Simulation summary

Compound, Symmetry, Method, Calculated band gap [eV]
monoclinic Mg2SiGeO6, "Cm, monoclinic", AM05, 3.45